Computed values

Compound & System & Method & Remark & C_Q(¹⁷O) [MHz] & Quadrupolar asymmetry parameter ηQ \\
\hline
amorphous In-Ga-Zn oxide (In:Ga:Zn = 1:1:2) & O atom (bonded to 3 In and 1 Zn; to 3 In without the defect; 3.35 Å from the defect) at interstitial H (charge -1; as a hydroxyl; nearest metals Zn at 2.5 Å, Zn at 2.6 Å, Ga at 2.7 Å, In at 2.9 Å and Zn at 3.0 Å) & r²SCAN & such values missed their lab check; a learned potential made the glass; metals trap two of the electrons, and in HSE06 such forms are almost never as stable as charge +1; includes a lasting rearrangement of the glass & 1.98 & 0.69 \\
In-Ga-Zn oxide (amorphous, 3:1:1 metal atomic ratio) & O atom (bonded to 3 In; 2.39 Å from the defect) at interstitial H (charge -1; as H on metal; nearest metals Zn at 1.9 Å, In at 1.9 Å, In at 2.1 Å, In at 3.1 Å and In at 3.2 Å) & r²SCAN & such values missed their lab check; a learned potential made the glass; usually not the lowest form at this charge; includes a lasting rearrangement of the glass & 5.84 & 0.26 \\